With SCAN, we obtain for PtNiCoAl$_{3}$ (P4mm, tetragonal) a DOS within ~0.2 eV of E$_{F}$ of 0.443 states/eV per atom.
Calculations on dizinc titanate (Zn$_{2}$TiO$_{4}$) (P-3m1, trigonal) with r²SCAN yield an E$_{f}$ of -2.20 eV per atom. When Zn2TiO4 (Fd-3m) is measured, the formation enthalpy is -1650 kJ/mol (298 K).
Calculations on CaSiTeO6 (P312) with optPBE-vdW yield an electron band mass of 0.55 m0.
With PET-OMAD-S+D3(BJ) (machine-learned potential), we obtain for Li2GaAlSe4 (I-42m) (remark: without LO-TO splitting) a highest phonon wavenumber at q = 0 (without LO–TO splitting) of 414 cm^-1.